[r2SCAN] Sc2PtSi (space group P21/m): resistivity–mean free path product along the worst axis = 233 ×10⁻¹⁶ Ω m²
[r2SCAN] tetragonal FrKN4 (space group I41/amd): resistivity–mean free path product along the worst axis = 99.3 ×10⁻¹⁶ Ω m², transport spin polarisation = 8 %
[r2SCAN] monoclinic La4Ni2Al5 (space group P2/m): resistivity–mean free path product along the worst axis = 27.9 ×10⁻¹⁶ Ω m²
[r2SCAN] monoclinic VCu (space group P21/m): resistivity–mean free path product along the worst axis = 19.7 ×10⁻¹⁶ Ω m²
[r2SCAN] tetragonal Sc2IrGa5 (space group I4/mmm): resistivity–mean free path product along the worst axis = 12.5 ×10⁻¹⁶ Ω m²
[r2SCAN] Sc7Rh2S2 (space group Imm2): resistivity–mean free path product along the worst axis = 76.7 ×10⁻¹⁶ Ω m²
[r2SCAN] LaRhAs (space group P-6m2): resistivity–mean free path product along the worst axis = 33.9 ×10⁻¹⁶ Ω m²
[r2SCAN] tetragonal SrCo4B4 (space group P42/n): resistivity–mean free path product along the worst axis = 31.4 ×10⁻¹⁶ Ω m², transport spin polarisation = 97 %
[r2SCAN] monoclinic Ba2Pd6PtSb (space group C2/m): resistivity–mean free path product along the worst axis = 32.0 ×10⁻¹⁶ Ω m²
[r2SCAN] TaMn2Pd9 (space group P4/mmm): resistivity–mean free path product along the worst axis = 33.2 ×10⁻¹⁶ Ω m²
[r2SCAN] monoclinic Zr5Ir2 (space group C2/c): resistivity–mean free path product along the worst axis = 51.8 ×10⁻¹⁶ Ω m²
[r2SCAN] orthorhombic Pt3Ag (space group Cmmm): resistivity–mean free path product along the worst axis = 7.69 ×10⁻¹⁶ Ω m²
[r2SCAN] orthorhombic V6FeRu (space group Cmmm): resistivity–mean free path product along the worst axis = 11.8 ×10⁻¹⁶ Ω m², transport spin polarisation = -24 %
[r2SCAN] Ta2V3Mo4 (space group C2/m): resistivity–mean free path product along the worst axis = 9.76 ×10⁻¹⁶ Ω m²
[r2SCAN] triclinic Mg8In3 (space group P-1): resistivity–mean free path product along the worst axis = 19.1 ×10⁻¹⁶ Ω m²
[r2SCAN] orthorhombic Zr3AsN (space group Cmcm): resistivity–mean free path product along the worst axis = 42.7 ×10⁻¹⁶ Ω m²